With transition-state theory on rev-vdW-DF2//r2SCAN+rVV10, we obtain for the reaction MoCl5 → MoCl4* + Cl* at a full inhibitor layer of hexanethiol (bound by HexSH → C6H13S* + ½ H2; 6.1 per nm²) on bare W(110) slab (A = 1.48 nm², P = 10 Pa) (remark: not checked against measurements; each molecule is taken to wait as the bound ion; from a constrained structure, not a true saddle; the inhibitors move aside, over an unknown barrier; the top may be a constrained point on the way into the layer; with estimated vibrations) a log10 of the reaction probability per collision (400 °C) of -28.0.
With transition-state theory with Eckart tunneling on ωB97M-V//ωB97X-D3(BJ), we obtain for the abstraction reaction GeCl₄ + SiCl₃ → GeCl₃ + SiCl₄ in the gas phase a log10 of the reaction probability per collision (100 °C, high-pressure limit) of -8.2, a log10 of the reaction probability per collision (200 °C, high-pressure limit) of -7.4, a log10 of the reaction probability per collision (300 °C, high-pressure limit) of -7.0 and a log10 of the reaction probability per collision (400 °C, high-pressure limit) of -6.7.